Computed values

WIr2In (space group P4/mmm), (110) surface, 16.1 Å film by PBEsol → D(E) averaged from about 0.2 eV below to about 0.2 eV above EF 0.508 states/eV per atom
YAgSn, (10-10) film, about 8 Å thick, with Au for the outermost Ag by r2SCAN → D(E) averaged from about 0.2 eV below to about 0.2 eV above EF 0.526 states/eV per atom
MoIr2 (space group Cmcm, orthorhombic), (010) slab, film 14.3 angstroms in thickness by HSE06 → D(E) averaged from about 0.2 eV below to about 0.2 eV above EF 0.747 states/eV per atom
Nb5Sn (space group Cmmm, orthorhombic), (100) slab, film 9.2 angstroms in thickness by r2SCAN → D(E) averaged from about 0.2 eV below to about 0.2 eV above EF 0.898 states/eV per atom
Ti3Fe2Al (space group P4/mmm, tetragonal), (101) slab, film 5.6 angstroms in thickness by r2SCAN → D(E) averaged from about 0.2 eV below to about 0.2 eV above EF 0.963 states/eV per atom
PdSe (space group R3m, rhombohedral), (11-20) slab, film 15.9 angstroms in thickness by r2SCAN → D(E) averaged from about 0.2 eV below to about 0.2 eV above EF 0.372 states/eV per atom
HfAgGe2 (space group P4/nmm), (100) surface, 9.6 Å film by rev-vdW-DF2 → D(E) averaged from about 0.2 eV below to about 0.2 eV above EF 0.598 states/eV per atom
WPt3Cu2 (space group P4/mmm, tetragonal), (110) slab, film 7.8 angstroms in thickness by PBEsol → D(E) averaged from about 0.2 eV below to about 0.2 eV above EF 0.708 states/eV per atom
Sc3C (space group R-3m, rhombohedral), (11-20) slab, film 6.5 angstroms in thickness by HSE06 → D(E) averaged from about 0.2 eV below to about 0.2 eV above EF 0.532 states/eV per atom
Pt3Au (space group Pmmm, orthorhombic), (110) slab, film 9.1 angstroms in thickness by AM05 → D(E) averaged from about 0.2 eV below to about 0.2 eV above EF 1.518 states/eV per atom
HfTiMoCo (space group F-43m, cubic), (110) slab, film 6.6 angstroms in thickness by HSE06 → D(E) averaged from about 0.2 eV below to about 0.2 eV above EF 0.836 states/eV per atom
TiW3 (space group R-3m, rhombohedral), (0001) slab, film 3.7 angstroms in thickness by r2SCAN (remark: doubtful) → D(E) averaged from about 0.2 eV below to about 0.2 eV above EF 0.846 states/eV per atom